First-principles data

We ran r2SCAN meta-GGA on a Zr₃Ir₂RhAl₃(10-10) slab in P-62m (thickness t = 18.3 Å) and found that its work function φ is 3.97 eV.
We ran PBEsol+DMFT on CuNi₅Te₈ in I-4m2 and found that its largest screened d-shell local moment in the paramagnetic phase is 0.109 Bohr magnetons and its largest instantaneous d-electron local moment is 1.016 Bohr magnetons.
We ran MACE-MPA-0+D3(BJ) (machine-learned potential) on WMoSSe₃ in Pmc2₁ (remark: without LO-TO splitting) and found that its maximum zone-center phonon frequency (no LO-TO splitting) is 393 cm⁻¹.
We ran r2SCAN+SOC on the (100) surface of FrGaP in Immm (7.7 Å film) (remark: doubtful: it includes the strain energy of another functional's geometry) and found that its surface energy γ is 0.67 J/m^2.
When a Ga₂Al(001) slab in P4/mmm (thickness t = 6.1 Å) is calculated with r2SCAN+D3(BJ), the surface energy γ is 0.83 J/m^2.
When HfBi₃ in Cmcm is calculated with DFT (PBEsol), the elastic-constant Debye temperature TD is 176.6 K.
When the (100) surface of Hf5N4 in I4/m (7.1 Å film) is calculated with HSE06 hybrid DFT, the mean density of states in a window of roughly ±0.2 eV centred on EF is 0.420 states/eV per atom.
We ran HISS on an AgIn(100) slab in P2₁/m (thickness t = 6.5 Å) (remark: doubtful) and found that its mean density of states in a window of roughly ±0.2 eV centred on EF is 0.436 states/eV per atom.
When the (101) surface of Au2Sn in I4/mmm (13.6 Å film) is calculated with r2SCAN meta-GGA, the nearest-neighbor distance averaged over all atoms is 2.788 Å, the slab thickness between the outermost nuclei is 12.26 Å and the smallest interatomic separation is 2.753 Å.
When Ca-site Sr (3-fold site) in Ca₈Pt₅Au in I-4 (1-in-16 replacement) is calculated with DFT (PBEsol), the mean density of states in a window of roughly ±0.4 eV centred on EF is 0.385 states/eV per atom.
We ran HISS on an Y₄Co₄Ga(010) slab in C2/m (thickness t = 8.0 Å) (remark: doubtful: it includes the strain energy of another functional's geometry) and found that its surface energy γ is 1.23 J/m^2.
When Nb5W4Al in P4/mmm is calculated with PET-MAD-S 1.6 (machine-learned potential), the G_VRH is 60.60 GPa, the polycrystalline Young's modulus (Hill) is 162.0 GPa, the C11 is 254.2 GPa, the C12 is 122.2 GPa, the C13 is 125.0 GPa and the C33 is 231.5 GPa.
When Ge substituting for Ru in RuB2 in Pmmn (1 in 8) is calculated with DFT (PBEsol), the mean density of states in a window of roughly ±0.4 eV centred on EF is 0.287 states/eV per atom.
When SrMn₂Ge₂ in Fmmm is calculated with DFT (PBEsol) (remark: doubtful: it relaxed to a cell whose proportions differ from the given one's by over 8%), the V/N is 18.1 Å^3/atom.
We ran rMS-RPBEl on a neutral Rh-on-W antisite in Mg3WRh4 in I4/mmm (32-atom cell, from the pure elements) (remark: doubtful: it includes the strain energy of another functional's geometry) and found that its formation enthalpy is 0.87 eV.
We ran HSE06 hybrid DFT on Fe4As3PSe4 in P1 and found that its crystal density is 7.301 g/cm³, its nearest-neighbor distance averaged over all atoms is 2.308 Å, its a is 5.804 Å, its b-axis lattice constant is 5.795 Å, its lattice constant c is 5.845 Å and its average distance from P to its 4 nearest neighbors is 2.355 Å.